compound	symmetry	system	expt.	functional	remark	result
YNb2Ru3	No. 123	-	-	MS-B86bl	-	mean density of states in a window of roughly ±0.4 eV centred on EF 0.772 states/eV per atom
CsRbK2Pt2Te4	No. 5	-	-	DFT-PBEsol	doubtful	ε(0) 11.6
Pd2Si (palladium silicide)	No. 129	-	Pd2Si (P-62m): formation enthalpy = -240 kJ/mol (298 K)	DFT-HSE06	doubtful: it includes the strain energy of another functional's geometry	ΔEf -0.79 eV/atom
Sc3CoIn3Ge2	No. 189	-	-	SevenNet-0 (machine-learned potential)	-	atomic volume 19.7 Å³/atom
K2Sr2Ge2O7	No. 147	-	-	DFT-HSE06	-	calculated band gap Eg 4.45 eV
HfPdNiAl	P63mc	neutral Pd-on-Hf antisite, 32-atom cell	-	DFT-PBEsol	-	mean density of states in a window of roughly ±0.4 eV centred on EF 0.565 states/eV per atom
RhGaSe3	-	neutral Rh vacancy in a sheet, 20-atom cell	-	DFT-r2SCAN	doubtful: the cell, or its vacuum, may be too small for this result	net spin magnetization integrated over the cell 1 Bohr magnetons; largest local magnetic moment (spin contribution) 0.264 Bohr magnetons
PdNi5	No. 189	(10-10) surface, 15.1 Å slab	-	DFT-PBEsol	-	surface formation energy 2.50 J/m^2
Hf2VS2Se4	No. 8	2D sheet, 2-layer slab	-	rev-vdW-DF2	-	work function Φ 5.73 eV
AgAl	No. 227	(001) surface, 8.0 Å slab	-	DFT-HSE06	-	work function Φ 4.26 eV
Ba4Bi2O	No. 11	neutral interstitial H, 28-site supercell, all Δμ = 0 relative to the elemental phases	-	DFT-PBEsol	-	defect formation enthalpy ΔHf 0.45 eV
Ta2CrMn3	No. 166	Ta-site W, 1/8 substitution	-	optPBE-vdW	-	mean density of states in a window of roughly ±0.4 eV centred on EF 1.241 states/eV per atom; spin polarization near EF 7.77 %; net spin magnetization integrated over the cell 12.5 Bohr magnetons; largest local magnetic moment (spin contribution) 1.205 Bohr magnetons
Ti5In4	I4/mmm	(110) surface, 21.4 Å film	-	MACE-MPA-0 (machine-learned potential)	-	surface formation energy 1.24 J/m^2
YSc2InN4	No. 47	neutral Sc vacancy, 32-atom supercell	-	DFT-r2SCAN	-	average outward breathing displacement of the defect's nearest neighbours 0.182 Å; largest displacement of a host atom 0.202 Å
Zn2CdO3	No. 36	(110) surface, 10.1 Å slab	-	HSE06@PBE	-	calculated band gap Eg 2.28 eV
Nb5Mo4	I4/mmm	(110) surface, 6.8 Å film	-	DFT-PBEsol	-	work function Φ 4.63 eV